Calculated properties

Calculations on intermetallic Fe3CoNi2 in #123 with PBEsol yield a lowest Γ-point phonon frequency excluding acoustic modes (imaginary reported as negative) of 111.5 cm-1.
Calculations on intermetallic BaCu2Al in #166 (uniaxial [0001] strain of +2.25%) with HSEsol yield a lowest Γ-point phonon frequency excluding acoustic modes (imaginary reported as negative) of 50.26 cm-1.
Calculations on WMoSiGe3 in #8 with PBEsol yield a lowest Γ-point phonon frequency excluding acoustic modes (imaginary reported as negative) of 125.7 cm-1, an electron-phonon interaction constant lambda of 0.168 and an electron mean free path at 300 K of 15.48 nm.
With LDA, we obtain for FrInTe2 in P63/mmc a lowest Γ-point phonon frequency excluding acoustic modes (imaginary reported as negative) of 25.71 cm-1.
Calculations on CoPt3O6 (cobalt platinum oxide) in #65 (at a pressure of 8 GPa) with HSE06 (remark: not the ground state) yield a lowest Γ-point phonon frequency excluding acoustic modes (imaginary reported as negative) of 119.0 cm-1.
With r²SCAN+D3(BJ), we obtain for CsHO in #36 (+1.5% equibiaxial strain in (001)) a lowest Γ-point phonon frequency excluding acoustic modes (imaginary reported as negative) of 52.68 cm-1, a mean clamped-ion dielectric constant of 2.788 and a static refractive index n(0) averaged over directions of 1.670.
With GFN1-xTB (tight binding), we obtain for Ga5As4Sb in #119 a lowest Γ-point phonon frequency excluding acoustic modes (imaginary reported as negative) of 31.57 cm-1.
Calculations on MgCd2Te3 (magnesium cadmium telluride) in #36 with PBEsol yield a lowest Γ-point phonon frequency excluding acoustic modes (imaginary reported as negative) of 28.95 cm-1.